1. Pb₂TiGeO₆ [Fm3̄m]: hybrid DFT (HSE06) (remark: without LO-TO splitting) ω_max(Γ) 803 cm-1
2. BeAl₃As₃S [Pmn2₁]: HSEsol (remark: without LO-TO splitting) ω_max(Γ) 532 cm-1
3. strontium aluminate [C2]: DFT (r2SCAN) (remark: without LO-TO splitting) ω_max(Γ) 923 cm-1
4. SrMg₂Al₂N₄ [P4/m]: hybrid DFT (HSE06) (remark: without LO-TO splitting) ω_max(Γ) 825 cm-1
5. CsCuZnTiSe4 [Pc]: HSEsol (remark: without LO-TO splitting) ω_max(Γ) 366 cm-1
6. Li₂Ti₃Pd₂AuAl₃ [Imm2]: B3LYP (remark: without LO-TO splitting) ω_max(Γ) 433 cm-1
7. Ca8Cr3RhV4O24 [P-1]: r2SCAN+U (remark: without LO-TO splitting) ω_max(Γ) 771 cm-1
8. Ru₂SiO₄ [Fd3̄m]: r2SCANh (remark: without LO-TO splitting) ω_max(Γ) 825 cm-1
9. NaGdTi₂O₆ [Cmcm]: DFT (r2SCAN) (remark: without LO-TO splitting) ω_max(Γ) 832 cm-1
10. calcite-type aluminum orthoborate [R3̄c]: DFT (r2SCAN) (remark: without LO-TO splitting) ω_max(Γ) 1269 cm-1
11. CdTi₂O₅ [Cmcm]: DFT (r2SCAN) (remark: without LO-TO splitting) ω_max(Γ) 737 cm-1
12. ordered W₀.₅Mo₀.₅O₃ [R3̄]: r2SCAN+U (remark: without LO-TO splitting) ω_max(Γ) 1033 cm-1
13. HfTiO4 [I41md]: PBE0 (remark: without LO-TO splitting) ω_max(Γ) 823 cm-1
14. Ca₃HgTi₄O₁₂ [P4₂mc]: r2SCANh (remark: without LO-TO splitting) ω_max(Γ) 827 cm-1
15. Na2AgAuSe2 [C2/m]: DFT (r2SCAN) (remark: without LO-TO splitting) ω_max(Γ) 238 cm-1
16. Li₂MgAlBTe₅ [C222₁]: B3LYP (remark: without LO-TO splitting) ω_max(Γ) 501 cm-1